Task: estimate the BLYP result for the (1 1 0) surface of half-Heusler MnPtSb (4.4 Å film).
Answer: density of states within about 0.2 eV of the Fermi level 0.670 states/eV per atom, spin polarisation near the Fermi level 54.04 % and largest spin moment on one atom 4.067 μB